Within DFT-PBEsol, CaAl2O4 [P6322] is found to have a min. optical phonon freq. at Γ (imag. as negative) of -175.3 cm⁻¹, an average electronic part of the relative permittivity of 3.013, a zero-frequency electronic refractive index (directional average) of 1.736 and a n_e − n_o of -0.002. In experiments on CaAl2O4 (P21/c), the refractive index is 1.643 (at 589 nm) and the size of the birefringence is 0.02 (single crystal, at 589 nm).
GaCo4Fe3 [P4/mmm] was studied in hybrid DFT (HSE06), where its min. optical phonon freq. at Γ (imag. as negative) equals 167.5 cm⁻¹.
Within PET-MAD-S 1.6+D3(BJ) (machine-learned potential), PtS2Cl2 [C2/m] (+2.4% uniaxial strain along [010]) is found to have a min. optical phonon freq. at Γ (imag. as negative) of 98.40 cm⁻¹.
Within DFT-PBEsol, SnInAu6 [Fm-3m] is found to have a min. optical phonon freq. at Γ (imag. as negative) of 34.43 cm⁻¹.
Within DFT-PBEsol, Ga4MgO7 [C2/c] (at 3 GPa) is found to have a min. optical phonon freq. at Γ (imag. as negative) of 44.20 cm⁻¹, an average electronic part of the relative permittivity of 3.496 and a zero-frequency electronic refractive index (directional average) of 1.870.
Within hybrid DFT (HSE06), PdPtRuNb [Pmmm] (remark: doubtful: differences from other cells or methods may come from unequal k-meshes, smearings or other settings) is found to have a min. optical phonon freq. at Γ (imag. as negative) of 92.59 cm⁻¹.
Within DFT (r2SCAN), spinel CdSc2Se4 is found to have a min. optical phonon freq. at Γ (imag. as negative) of 63.51 cm⁻¹, an isotropic average of the lattice thermal conductivity tensor at 300 K of 5.429 W m-1 K-1 and a Tr(κ_L)/3 at 300 K with zero isotopic mass variance of 5.487 W m-1 K-1.
SrRu2Si2 [I4/mmm] was studied in PET-OMAD-S (machine-learned potential), where its min. optical phonon freq. at Γ (imag. as negative) equals 132.8 cm⁻¹.
AlHg3La [I4mm] (-1% biaxial strain in the (001) plane) was studied in SevenNet-l3i5 (machine-learned potential), where its min. optical phonon freq. at Γ (imag. as negative) equals 24.18 cm⁻¹.
Within MACE-MPA-0 (machine-learned potential), SnGaAlMgAs4 [I-4] (at 4 GPa) is found to have a min. optical phonon freq. at Γ (imag. as negative) of 64.99 cm⁻¹.
Al5Ir4W [P4/mmm] was studied in MACE-MPA-0 (machine-learned potential), where its min. optical phonon freq. at Γ (imag. as negative) equals 58.28 cm⁻¹.
ordered In0.8Ga0.2N [Imm2] was studied in SOGGA11, where its min. optical phonon freq. at Γ (imag. as negative) equals 69.38 cm⁻¹.
RuSc4Mg3 [P4/mmm] was studied in hybrid DFT (HSE06), where its min. optical phonon freq. at Γ (imag. as negative) equals 71.13 cm⁻¹.
Ba2CN2Br2 [C2/m] (-1% biaxial strain in the (001) plane) was studied in DFT-PBEsol, where its min. optical phonon freq. at Γ (imag. as negative) equals 60.01 cm⁻¹, its average electronic part of the relative permittivity equals 3.505 and its zero-frequency electronic refractive index (directional average) equals 1.872.
Within hybrid DFT (HSE06), Ga3RhLa [I4mm] (on the lattice of LaRhSi3) is found to have a min. optical phonon freq. at Γ (imag. as negative) of 66.07 cm⁻¹.
NbWS3Te [P3m1] was studied in r2SCAN+D3(BJ), where its min. optical phonon freq. at Γ (imag. as negative) equals 27.19 cm⁻¹.